Calculations on Cs2Zn3N2S (P-1, triclinic) with DFT-r2SCAN yield a calculated direct band gap of 1.62 eV. Calculations on LiCaVO4 (I212121) with r2SCAN+U yield a ΔHf of -2.79 eV/atom. Calculations on Cs2Ba4I9 (P-1, triclinic) with r2SCAN+rVV10 yield a relative mass loss Δm/m0 for the first I removal step of 45.4 %. Calculations on HoNi2Si2 (I4/mmm) with DFT-r2SCAN (remark: 4f moments left out) yield a total magnetic moment per atom of 0.00 μB per atom. With DFT-r2SCAN, we obtain for CaPd6Al (P4/mmm) a total magnetic moment per atom of 0.00 μB per atom. Calculations on BiThO3F (P4/nmm, tetragonal) with DFT-r2SCAN yield a total magnetic moment per atom of 0.00 μB per atom. Calculations on Co3NiN (Pm-3m, cubic) with DFT-r2SCAN yield a density of 8.17 g/cc, a formation energy ΔEcp relative to the most competing phases of 97 meV/atom, a cohesive energy of 4.65 eV/atom and a total density of states (TDOS) at EF of 0.99 per eV per atom. With DFT-HSE06, we obtain for Bi2PdO2S2 (Immm, orthorhombic) a total magnetic moment per atom of 0.00 μB per atom. With DFT-r2SCAN, we obtain for ZrMnFe4 (F-43m, cubic) a ΔHf of -0.11 eV/atom. Calculations on LiSbS2 (Cc, monoclinic) with DFT-HSE06 yield a calculated direct band gap of 0.42 eV. With DFT-r2SCAN, we obtain for Li2CrN2 (P42/nmc, tetragonal) a density of 3.32 g/cc, a formation energy ΔEcp relative to the most competing phases of 199 meV/atom, a cohesive energy of 3.85 eV/atom and a total density of states (TDOS) at EF of 0.16 per eV per atom. Calculations on CsAgBi2S4 (Cmc21, orthorhombic) with r2SCAN+D3 yield a total magnetic moment per atom of 0.00 μB per atom. With DFT-PBE, we obtain for RbAuI2 (I-42d, tetragonal) a density of 3.47 g/cc, a formation energy ΔEcp relative to the most competing phases of 50 meV/atom and a cohesive energy of 2.37 eV/atom. With DFT-r2SCAN, we obtain for V(OH)2 (P-3m1, trigonal) a ΔHf of -1.52 eV/atom. Calculations on Ba3Ti3O6(BO3)2 (P-62m, hexagonal) with the RPA on formation and cohesion (on PBEsol's orbitals) (remark: from hcp Ti) yield a formation energy E_f at the RPA level of -3.14 eV/atom. With DFT-r2SCAN, we obtain for NaSbSe2 (C2/c, monoclinic) a total magnetic moment per atom of 0.00 μB per atom.